According to optB88-vdW, ordered Ge0.5Si0.5C (R3m) has an electron effective mass of 0.32 electron masses.
According to DFT-PBE, SnSi7Ge8 (P-4m2) has an electron effective mass of 0.30 electron masses.
According to mBJ, Mg2SiO4 (Fd-3m) (-2.4% uniaxial strain along [110]) has an electron effective mass of 0.45 electron masses.
According to vdW-DF-cx, ordered ZnS0.8Te0.2 (I-4m2) has an electron effective mass of 0.15 electron masses.
At the DFT-PBEsol level, NaInTe2 (I4/mcm) (at 1 GPa) shows an electron effective mass of 0.20 electron masses.
At the DFT-PBEsol level, HfGeO4 (hafnium germanate) (I4_1/a) (at 5 GPa) shows an electron effective mass of 0.74 electron masses.
According to LAK, In2GaAlS6 (P-6m2) (at 2 GPa) has an electron effective mass of 0.22 electron masses.
According to GLLB-SC, InSbSe2Te (R3m) has an electron effective mass of 0.22 electron masses.
At the DFT-PBE level, SnGeSi2O8 (P3) (at 8 GPa) shows an electron effective mass of 0.49 electron masses.
According to PBEsol+U, CaPbHfTiO6 (P-421m) (remark: doubtful) has an electron effective mass of 0.86 electron masses.
According to DFT-PBEsol, In2VPO8 (Amm2) (+3.6% biaxial strain in the (001) plane) has an electron effective mass of 0.54 electron masses.
According to DFT (LDA), Hf8O13 (R-3) (+1.6% biaxial strain in the (10-10) plane) (remark: doubtful) has an electron effective mass of 0.49 electron masses.
At the mBJ level, Pb2ZrTiO6 (Amm2) (remark: doubtful) shows an electron effective mass of 1.24 electron masses.
At the DFT-r2SCAN level, ZnInAlO4 (Imma) (+2.25% shear strain between [100] and [001]) shows an electron effective mass of 0.28 electron masses.
At the DFT-PBEsol level, Ba2PbTiO6 (Fm-3m) shows an electron effective mass of 0.37 electron masses.
According to DFT-r2SCAN, InAl5N6 (P3m1) (on the lattice of InGa5N6) has an electron effective mass of 0.34 electron masses.
At the DFT-PBE level, LaTaO4 (Cmc21) shows an electron effective mass of 1.22 electron masses.
At the GFN1-xTB (tight binding) level, GeSi2N4 (R3m) shows an electron effective mass of 0.60 electron masses.
At the GLLB-SC level, TaNb2VO10 (Pm) (remark: doubtful) shows an electron effective mass of 3.02 electron masses.
At the LDA (VWN) level, ordered ZnSe0.5Te0.5 (P3m1) shows an electron effective mass of 0.07 electron masses.
At the DFT-PBE level, ordered Na0.25Rb0.75H (Fmm2) shows an electron effective mass of 0.54 electron masses.
At the DFT-PBE level, B1 rubidium bromide (+1% biaxial strain in the (001) plane) shows an electron effective mass of 0.38 electron masses.
At the DFT (LDA) level, Mg2CdSnO4 (Pm) (at 4 GPa) (remark: doubtful: the cells may differ in a second way, such as a distortion that only some of them made, so their differences needn't come from the stated change) shows an electron effective mass of 0.53 electron masses.
According to DFT-PBEsol, Al3PAs2 (Cmc2_1) (remark: doubtful) has an electron effective mass of 0.31 electron masses.